DFT-r2SCAN gives ZrCuSi (Pnma) a plasma energy of 3.16 eV, a v_F,rms of 3.84 ×10⁵ m/s, a ρ_0λ product of 19.6 ×10⁻¹⁶ Ω m², a smallest intraband plasma frequency of 2.76 eV, an ω_p,max of 3.80 eV and a resistivity–mean free path product along the best axis of 14.0 ×10⁻¹⁶ Ω m². DFT-r2SCAN gives Sc4Mg2Zr (Cmmm) a plasma energy of 2.40 eV, a v_F,rms of 2.42 ×10⁵ m/s, a ρ_0λ product of 22.5 ×10⁻¹⁶ Ω m², a smallest intraband plasma frequency of 1.33 eV, an ω_p,max of 2.99 eV and a resistivity–mean free path product along the best axis of 15.0 ×10⁻¹⁶ Ω m². DFT-r2SCAN gives Mg8RhBi2 (C2/m) a plasma energy of 3.61 eV, a v_F,rms of 5.91 ×10⁵ m/s, a ρ_0λ product of 24.0 ×10⁻¹⁶ Ω m², a smallest intraband plasma frequency of 3.32 eV, an ω_p,max of 3.81 eV and a resistivity–mean free path product along the best axis of 22.6 ×10⁻¹⁶ Ω m². DFT-r2SCAN predicts that CaMgCu2Ga2 (P-3m1) has a plasma energy of 5.83 eV, a v_F,rms of 8.20 ×10⁵ m/s, a ρ_0λ product of 12.7 ×10⁻¹⁶ Ω m², a smallest intraband plasma frequency of 2.95 eV, an ω_p,max of 6.83 eV and a resistivity–mean free path product along the best axis of 9.59 ×10⁻¹⁶ Ω m². DFT-r2SCAN predicts that Ca3Ag4Sn7 (C2/m) has a plasma energy of 3.73 eV, a v_F,rms of 6.70 ×10⁵ m/s, a ρ_0λ product of 25.3 ×10⁻¹⁶ Ω m², a smallest intraband plasma frequency of 2.87 eV, an ω_p,max of 4.32 eV and a resistivity–mean free path product along the best axis of 19.2 ×10⁻¹⁶ Ω m². DFT-r2SCAN gives HfTiCAs (P63mc) a plasma energy of 4.25 eV, a v_F,rms of 3.91 ×10⁵ m/s, a ρ_0λ product of 11.5 ×10⁻¹⁶ Ω m², a smallest intraband plasma frequency of 3.20 eV, an ω_p,max of 4.69 eV and a resistivity–mean free path product along the best axis of 9.52 ×10⁻¹⁶ Ω m². DFT-r2SCAN predicts that Hf2ZrRh3 (P-3m1) has a plasma energy of 4.48 eV, a v_F,rms of 4.20 ×10⁵ m/s, a ρ_0λ product of 11.0 ×10⁻¹⁶ Ω m², a smallest intraband plasma frequency of 4.24 eV, an ω_p,max of 4.93 eV and a resistivity–mean free path product along the best axis of 9.28 ×10⁻¹⁶ Ω m². DFT-r2SCAN predicts that Mg16Al12P (R3m) has a plasma energy of 3.21 eV, a v_F,rms of 4.51 ×10⁵ m/s, a ρ_0λ product of 24.3 ×10⁻¹⁶ Ω m², a smallest intraband plasma frequency of 3.06 eV, an ω_p,max of 3.29 eV and a resistivity–mean free path product along the best axis of 23.1 ×10⁻¹⁶ Ω m². DFT-r2SCAN gives Pt6AuIn (P4/mmm) a plasma energy of 5.69 eV, a v_F,rms of 4.55 ×10⁵ m/s, a ρ_0λ product of 7.59 ×10⁻¹⁶ Ω m², a smallest intraband plasma frequency of 5.59 eV, an ω_p,max of 5.74 eV and a resistivity–mean free path product along the best axis of 7.52 ×10⁻¹⁶ Ω m². DFT-r2SCAN gives Y(CO3)2 (I-42d) a plasma energy of 0.51 eV, a v_F,rms of 0.44 ×10⁵ m/s, a ρ_0λ product of 92.3 ×10⁻¹⁶ Ω m², a smallest intraband plasma frequency of 0.39 eV, an ω_p,max of 0.70 eV and a resistivity–mean free path product along the best axis of 53.8 ×10⁻¹⁶ Ω m². r²SCAN+rVV10 predicts that Sr2GaSnAs (P21/m) has a plasma energy of 0.46 eV, a v_F,rms of 2.76 ×10⁵ m/s, a ρ_0λ product of 737 ×10⁻¹⁶ Ω m², a smallest intraband plasma frequency of 0.25 eV, an ω_p,max of 0.69 eV and a resistivity–mean free path product along the best axis of 391 ×10⁻¹⁶ Ω m². DFT-r2SCAN gives MnCu2Al3 (P4/mmm) a plasma energy of 5.53 eV, a v_F,rms of 7.92 ×10⁵ m/s, a ρ_0λ product of 13.7 ×10⁻¹⁶ Ω m², a smallest intraband plasma frequency of 5.25 eV, an ω_p,max of 5.66 eV and a resistivity–mean free path product along the best axis of 12.8 ×10⁻¹⁶ Ω m². DFT-r2SCAN predicts that MgAu2ZnAl (P3m1) has a plasma energy of 6.09 eV, a v_F,rms of 10.7 ×10⁵ m/s, a ρ_0λ product of 14.6 ×10⁻¹⁶ Ω m², a smallest intraband plasma frequency of 5.76 eV, an ω_p,max of 6.25 eV and a resistivity–mean free path product along the best axis of 14.1 ×10⁻¹⁶ Ω m². DFT-r2SCAN gives YCu2B2C (I4/mmm) a plasma energy of 5.12 eV, a v_F,rms of 7.47 ×10⁵ m/s, a ρ_0λ product of 14.5 ×10⁻¹⁶ Ω m², a smallest intraband plasma frequency of 4.46 eV, an ω_p,max of 5.42 eV and a resistivity–mean free path product along the best axis of 13.0 ×10⁻¹⁶ Ω m². DFT-r2SCAN predicts that Mg4ZrPd5 (P4/mmm) has a plasma energy of 5.16 eV, a v_F,rms of 6.02 ×10⁵ m/s, a ρ_0λ product of 12.2 ×10⁻¹⁶ Ω m², a smallest intraband plasma frequency of 5.04 eV, an ω_p,max of 5.22 eV and a resistivity–mean free path product along the best axis of 11.0 ×10⁻¹⁶ Ω m². DFT-r2SCAN gives Sc2PdAl3 (R-3m) a plasma energy of 4.40 eV, a v_F,rms of 4.56 ×10⁵ m/s, a ρ_0λ product of 12.4 ×10⁻¹⁶ Ω m², a smallest intraband plasma frequency of 4.29 eV, an ω_p,max of 4.62 eV and a resistivity–mean free path product along the best axis of 10.9 ×10⁻¹⁶ Ω m².